DFT results

r²SCAN+rVV10 predicts that C$_{11}$H$_{11}$N$_3$O in P$\bar{1}$, triclinic has an electron density-of-states effective mass of 3.8 m0, a 300 K effective density of conduction-band states N$_C$ of 1.8e+20 cm⁻³, an energy separation between the two lowest conduction bands of 0.18 eV, a valence-band hole effective mass of 7.3 m0, an effective hole mass for density of states calculations of 8.9 m0 and a valence-band effective DOS at 300 K of 6.6e+20 cm⁻³. r²SCAN+U gives V2OF4 in C2/c an electron density-of-states effective mass of 17 m0, a 300 K effective density of conduction-band states N$_C$ of 1.7e+21 cm⁻³, an energy separation to the next conduction band of the same spin of 0.00 eV, a valence-band hole effective mass of 32 m0, an effective hole mass for density of states calculations of 22 m0 and a valence-band effective DOS at 300 K of 2.5e+21 cm⁻³. r²SCAN gives TlCeP2S6 in P21/c an electron density-of-states effective mass of 16 m0, a 300 K effective density of conduction-band states N$_C$ of 1.6e+21 cm⁻³, an energy separation to the next conduction band of the same spin of 0.00 eV, an E$_{CBM}$(opposite spin) − E$_{CBM}$ of 0.81 eV, an effective hole mass for density of states calculations of 19 m0 and a valence-band effective DOS at 300 K of 2.2e+21 cm⁻³. r²SCAN gives LaRa$_2$SbO$_6$ in Fm$\bar{3}$m, cubic an electron density-of-states effective mass of 0.39 m0, a 300 K effective density of conduction-band states N$_C$ of 6e+18 cm⁻³, an energy separation between the two lowest conduction bands of 0.82 eV, a valence-band hole effective mass of 3.1 m0, an effective hole mass for density of states calculations of 12 m0 and a valence-band effective DOS at 300 K of 1.1e+21 cm⁻³. r²SCAN+rVV10 predicts that PtC10N2H8Br2Cl2 in P-1 has an electron density-of-states effective mass of 5.6 m0, a 300 K effective density of conduction-band states N$_C$ of 3.4e+20 cm⁻³, an energy separation between the two lowest conduction bands of 0.32 eV, a valence-band hole effective mass of 4.5 m0, an effective hole mass for density of states calculations of 5.8 m0 and a valence-band effective DOS at 300 K of 3.5e+20 cm⁻³. r²SCAN+rVV10 gives BiAgCs$_2$Cl$_6$ double perovskite an electron density-of-states effective mass of 0.98 m0, a 300 K effective density of conduction-band states N$_C$ of 2.5e+19 cm⁻³, an energy separation between the two lowest conduction bands of 1.74 eV, a valence-band hole effective mass of 0.46 m0, an effective hole mass for density of states calculations of 1.2 m0 and a valence-band effective DOS at 300 K of 3.2e+19 cm⁻³. r²SCAN predicts that TiAs2O7 in P21/c has an electron density-of-states effective mass of 5.6 m0, a 300 K effective density of conduction-band states N$_C$ of 3.3e+20 cm⁻³, an energy separation between the two lowest conduction bands of 0.00 eV, a valence-band hole effective mass of 22 m0, an effective hole mass for density of states calculations of 16 m0 and a valence-band effective DOS at 300 K of 1.7e+21 cm⁻³. r²SCAN gives Ca2CrO4(IO3)2·H2O in P21/c an electron density-of-states effective mass of 20 m0, a 300 K effective density of conduction-band states N$_C$ of 2.3e+21 cm⁻³, an energy separation between the two lowest conduction bands of 0.00 eV, a valence-band hole effective mass of 26 m0, an effective hole mass for density of states calculations of 18 m0 and a valence-band effective DOS at 300 K of 1.9e+21 cm⁻³. r²SCAN+U predicts that IrMnAc$_2$O$_8$ in P$\bar{1}$, triclinic has an electron density-of-states effective mass of 3.9 m0, a 300 K effective density of conduction-band states N$_C$ of 1.9e+20 cm⁻³, an energy separation to the next conduction band of the same spin of 0.23 eV, a valence-band hole effective mass of 2.2 m0, an effective hole mass for density of states calculations of 6.1 m0 and a valence-band effective DOS at 300 K of 3.8e+20 cm⁻³. r²SCAN predicts that CuAsO$_4$ in I4$_1$md, tetragonal has an electron density-of-states effective mass of 1.6 m0, a 300 K effective density of conduction-band states N$_C$ of 4.9e+19 cm⁻³, an energy separation to the next conduction band of the same spin of 0.35 eV, a valence-band hole effective mass of 2.0 m0, an effective hole mass for density of states calculations of 4.4 m0 and a valence-band effective DOS at 300 K of 2.3e+20 cm⁻³. r²SCAN+U gives NiCaK$_2$F$_6$ in Fm$\bar{3}$m, cubic an electron density-of-states effective mass of 46 m0, a 300 K effective density of conduction-band states N$_C$ of 7.9e+21 cm⁻³, an energy separation to the next conduction band of the same spin of 0.00 eV, a valence-band hole effective mass of 30 m0, an effective hole mass for density of states calculations of 36 m0 and a valence-band effective DOS at 300 K of 5.5e+21 cm⁻³. As measured, Mg3Sb2 (hexagonal, P-3m1) has a hole mass of 0.57 m_e (density-of-states). r²SCAN+rVV10 gives Mg$_3$Sb$_2$ in R$\bar{3}$c, rhombohedral an electron density-of-states effective mass of 0.76 m0, a 300 K effective density of conduction-band states N$_C$ of 1.7e+19 cm⁻³, an energy separation between the two lowest conduction bands of 0.00 eV, a valence-band hole effective mass of 0.35 m0, an effective hole mass for density of states calculations of 0.61 m0 and a valence-band effective DOS at 300 K of 1.2e+19 cm⁻³. r²SCAN gives BaSrYSbO6 in P222 an electron density-of-states effective mass of 0.43 m0, a 300 K effective density of conduction-band states N$_C$ of 7.1e+18 cm⁻³, an energy separation between the two lowest conduction bands of 0.13 eV, a valence-band hole effective mass of 2.6 m0, an effective hole mass for density of states calculations of 3.5 m0 and a valence-band effective DOS at 300 K of 1.7e+20 cm⁻³. r²SCAN predicts that MgBiF$_5$ in C2/c, monoclinic has an electron density-of-states effective mass of 2.7 m0, a 300 K effective density of conduction-band states N$_C$ of 1.1e+20 cm⁻³, an energy separation between the two lowest conduction bands of 0.44 eV, a valence-band hole effective mass of 4.1 m0, an effective hole mass for density of states calculations of 5.8 m0 and a valence-band effective DOS at 300 K of 3.5e+20 cm⁻³. r²SCAN+rVV10 gives PdHg$_2$Tl$_2$Cl$_8$ in C2/m, monoclinic an electron density-of-states effective mass of 7.4 m0, a 300 K effective density of conduction-band states N$_C$ of 5e+20 cm⁻³, an energy separation between the two lowest conduction bands of 0.91 eV, a valence-band hole effective mass of 3.0 m0, an effective hole mass for density of states calculations of 4.5 m0 and a valence-band effective DOS at 300 K of 2.4e+20 cm⁻³. r²SCAN+U+rVV10 gives VRb$_2$Cl$_4$ in I4/mmm, tetragonal an electron density-of-states effective mass of 2.9 m0, a 300 K effective density of conduction-band states N$_C$ of 1.2e+20 cm⁻³, an energy separation to the next conduction band of the same spin of 0.22 eV, a valence-band hole effective mass of 7.9 m0, an effective hole mass for density of states calculations of 9.0 m0 and a valence-band effective DOS at 300 K of 6.8e+20 cm⁻³.